{"compound": "La2MgO4", "space_group": "No. 64", "system": "Ca dopant on a La site", "method": "the study of a defect (r2SCAN, against HSE06's band edges, with one trapped carrier's self-interaction removed)", "ΔH_f of the defect at E_F = E_VBM + E_g/2 in its most favorable growth limit [eV]": -0.02}
{"compound": "In2(CN2)3", "space_group": "No. 167", "system": "Sn dopant on an In site", "method": "the study of a defect (r2SCAN, against HSE06's band edges, with one trapped carrier's self-interaction removed)", "ΔH_f of the defect at E_F = E_VBM + E_g/2 in its most favorable growth limit [eV]": 0.40}
{"compound": "La4Mg3O9", "space_group": "No. 36", "system": "Sr dopant on a La site", "method": "the study of a defect (r2SCAN, against HSE06's band edges, with one trapped carrier's self-interaction removed)", "ΔH_f of the defect at E_F = E_VBM + E_g/2 in its most favorable growth limit [eV]": -0.74}
{"compound": "Cu2HgZn3Al2Te8", "space_group": "No. 5", "system": "H interstitial defect", "method": "the study of a defect (r2SCAN, against HSE06's band edges)", "ΔH_f of the defect at E_F = E_VBM + E_g/2 in its most favorable growth limit [eV]": 1.87}